DFT results

Crystal; Space group; System; Theory; Remark; Result
3-atom ruthenium cluster supported on bare β-Si3N4(0001); -; lowest total energy among the structures sampled, no cluster-surface reaction; rev-vdW-DF2; "the same calculation in r2SCAN+rVV10 missed its lab check; the surface is metastable, as it has a lower form"; "island binding energy per atom with respect to well-separated adatoms (> 0 if bound) 0.49 eV; E_detach (one atom to an isolated adatom) 0.88 eV; energy per atom relative to the bulk metal 1.10 eV; average binding energy per atom of the supported cluster, free-atom reference (positive = bound) 6.06 eV"
O vacancy near the interface of HfO2/SiO2 on Si(110); -; 0.3 Å into the amorphous SiO2 from interface 1, the upper (110) face of Si against SiO2, total charge 0, reaction: Si-Si + H2 → Si-H + H-Si; HISS + transition-state theory with a kT/h prefactor; "one path at one site in one model; not checked against measurements"; "log10 kf (kf in s⁻¹, ZPE-corrected) at 125 °C -2.0; log10 kf (kf in s⁻¹, ZPE-corrected) at 400 °C 4.3; base-10 logarithm of the reverse rate constant (s⁻¹) including zero-point energy at 125 °C -19.2; base-10 logarithm of the reverse rate constant (s⁻¹) including zero-point energy at 400 °C -5.9"
gaseous RuClBr; -; name: bromochlororuthenium; ωB97X-D3(BJ); -; "Hirshfeld partial charge on ruthenium 0.52 e; Hirshfeld partial charge on chlorine -0.27 e; Hirshfeld partial charge on bromine -0.25 e; unpaired spin population on ruthenium from Hirshfeld analysis 3.46; unpaired spin population on chlorine from Hirshfeld analysis 0.27; unpaired spin population on bromine from Hirshfeld analysis 0.27"
IGZO; P2/m, #10; substitutional Cr impurity at the Ga site (CrGa), Ga and Zn ordered in rows, charge +2, spin 1/2, about Cs symmetry, nucleus: Cr with 5 O at 1.63 to 2.15 Å, part of the defect and with the most spin; r²SCAN on HSE06 geometries; -; integrated spin magnetization in the atom's Voronoi volume 1.003 electrons
alpha-Al2O3; R-3c; interstitial Cu, charge +2, spin 1/2, about Ci symmetry, nucleus: Al with 6 O at 1.82 to 2.07 Å, 3.7 Å from the atom with the most spin, mean of 4 alike; r²SCAN on HSE06 geometries; -; "²⁷Al quadrupolar coupling constant 3.01 MHz; integrated spin magnetization in the atom's Voronoi volume 0.002 electrons"
BaIr2In9; P6/mmm, #191; r2SCAN lattice parameters and atomic positions; HSE06 hybrid DFT; -; average carrier speed at the Fermi level 8.00 ×10⁵ m/s
first intermediate (INT1) of the InF2(H2O)-OIn(OH)2(H2O) + HF2⁻ reaction in water (In–O bond cleavage, cluster model of In2O3); -; "3 further explicit waters, etchant at 1 mol/L, a path on which the metal first binds the new group; at this point: with the bond whole and a new group other than water on the metal"; B3LYP-D4/C-PCM; -; In–O distance to the leaving group 2.184 Å
O interstitial in 3:1:2 (In:Ga:Zn) amorphous In-Ga-Zn oxide; -; at a site where it rests at charge 0 as a peroxide ion, with O bonded to Ga at 1.95 Å, Zn at 2.38 Å, and O bonded to Zn at 1.98 Å, In at 2.40 Å, In at 2.50 Å, Fermi level at the conduction band minimum, against ½O2; r2SCAN meta-GGA; "a learned potential made the glass; not checked against measurements, and a related check on crystals missed; a single hole may be bound too weakly; one site in one model; includes a lasting rearrangement of the glass"; formation energy in charge state -1 0.04 eV
t-HfO2:Ca (P42/nmc) with 3.12% Ca on the cation sublattice and 1.56% charge-compensating V_O on the O sublattice; -; polar-phase (111) in-plane lattice, ε∥ = +3%, this phase in its lowest-energy epitaxial orientation, single quasirandom Hf31CaO63 supercell; r2SCAN meta-GGA; "the same calculation in r2SCAN+rVV10 missed its lab check; the tetragonal cell is distorted, and is tetragonal only on average"; energy above the polar Pca2_1 film 16.7 meV per formula unit
the aqueous reaction H2O + SiF3(OP(O)(OH)2) → H3PO4 + SiF3(OH); -; undissociated molecules at 1 mol/L in pure water, no explicit solvent; ωB97M-V/SMD//B3LYP-D4; checked against only a few measurements; "Gibbs free energy of reaction at 25 °C -24.4 kJ mol⁻¹; ΔE_rxn (electronic) -8.3 kJ mol⁻¹"
Mg_In with added H near the a-HfO2/a-In3GaZn2O8 interface; -; 3.2 Å into the a-In3GaZn2O8 from interface 1; HSE06 hybrid DFT; "one site in one model; shallow levels aren't counted"; "stable charge state at the VBM of amorphous In3GaZn2O8 2 e; stable defect charge for the Fermi level at the bottom of the conduction band of amorphous In3GaZn2O8 0.00 e"
reaction Mo(EtCp)2* → Mo(cyclo[C(CH2CH2)CHCHCHCH])(EtCp)* + H* on Mo(110); -; -; optB88-vdW//rev-vdW-DF2; the same calculation in rev-vdW-DF2 missed its lab check; intrinsic activation energy of the surface step, from the adsorbed reactant 0.82 eV